Computed values

crystal	system	theory	remark	E_f(V_W) [eV]	formation energy of the W self-interstitial atom (SIA) [eV]
W self-diffusion along the coherent interface of W(001) with TiN(001)	matched at 1:1 surface cells, rotated by 0°, TiN strained by 5.9% and 5.9%	DFT-PBEsol	the same calculation in r2SCAN missed its lab check; an idealized interface	3.16	7.08